1. K2P3 in Fmmm: LAK calculated difference between the direct and fundamental band gaps (LAK) 0.00 eV
2. ordered NbI2.5Br1.5 in P1: LAK calculated difference between the direct and fundamental band gaps (LAK) 0.00 eV
3. NbSCl in R3m: LAK calculated difference between the direct and fundamental band gaps (LAK) 0.02 eV
4. K2Te3 in Pnma: LAK calculated difference between the direct and fundamental band gaps (LAK) 0.25 eV
5. Ba2YInSe5 in Cmc21: LAK calculated difference between the direct and fundamental band gaps (LAK) 0.00 eV
6. CrTlS2 in R-3m: LAK calculated difference between the direct and fundamental band gaps (LAK) 1.12 eV
7. hexagonal Ge2Sb2Te5 in P-3m1: LAK calculated difference between the direct and fundamental band gaps (LAK) 0.00 eV